{"formula": "Zr3Ni4Bi4", "sg": "I-42m", "xc": "r2SCAN", "shear modulus [GPa]": 58.2, "E-modulus [GPa]": 147, "transverse contraction ratio": 0.26, "D_calc [g/cm³]": 9.48, "K [GPa]": 104, "A^U": 0.04}
{"formula": "Mg4Pd2CuAu", "sg": "R-3m", "xc": "r2SCAN", "shear modulus [GPa]": 33.6, "E-modulus [GPa]": 90.2, "transverse contraction ratio": 0.34, "D_calc [g/cm³]": 7.38, "K [GPa]": 94.1, "A^U": 3.4}
{"formula": "Zr4V3Mn5", "sg": "Amm2", "xc": "r2SCAN", "shear modulus [GPa]": 57.0, "E-modulus [GPa]": 137, "transverse contraction ratio": 0.20, "D_calc [g/cm³]": 6.65, "K [GPa]": 75.0, "A^U": 0.36}
{"formula": "Hf2CoSb", "sg": "P21/m", "xc": "r2SCAN", "shear modulus [GPa]": 68.4, "E-modulus [GPa]": 173, "transverse contraction ratio": 0.27, "D_calc [g/cm³]": 11.5, "K [GPa]": 123, "A^U": 0.59}